DFT results

compound	method	remark	insulator density [g/cm³]	insulator's optical permittivity
GaN/a-Al₀.₅P₀.₅O₁.₄₅N₀.₃₆ interface	r²SCAN	a learned potential made the glass	2.32	2.40
GaN/a-Al₀.₅Hf₀.₅O₁.₀₇N₀.₄₆ interface	r²SCAN	a learned potential made the glass	6.77	4.16
amorphous Al0.5Sc0.5O0.91N0.39 on 4H-SiC	r²SCAN	a learned potential made the glass	3.29	4.01
GaN/a-B₀.₅Hf₀.₅O₁.₂₇N₀.₃₂ interface	r²SCAN	a learned potential made the glass	5.99	3.56
GaN/a-SiO₀.₈N₀.₈ interface	r²SCAN	a learned potential made the glass	2.49	2.88
4H-SiC/a-Si₀.₇Hf₀.₃O₁.₇₁N₀.₁₉ interface	r²SCAN	a learned potential made the glass	3.91	2.65
GaN/a-SnO₂ interface	r²SCAN	a learned potential made the glass	6.07	4.12
GaN/a-Sc₀.₈Al₀.₂O₁.₅ interface	r²SCAN	a learned potential made the glass	3.49	3.84
amorphous LaPO4 on GaN	r²SCAN	a learned potential made the glass	4.29	3.01
GaN/a-Hf₂La₂O₇ interface	r²SCAN	a learned potential made the glass	7.39	4.08
GaN/a-Al₀.₆Si₀.₄O₁.₇ interface	r²SCAN	a learned potential made the glass	2.42	2.31
GaN/a-Mg₀.₆Al₀.₄O₁.₂ interface	r²SCAN	a learned potential made the glass	2.82	2.71